amorphous Si2N2O, In on Si's site, mean over sites
functional: hybrid DFT (HSE06)
remark: this method missed its lab check in oxides; a learned potential made the glass
E$_t$ − E$_V$, vertical transition 0 → -1: 1.91 eV
E$_c$ − E$_{vert}$(0→-1): 2.77 eV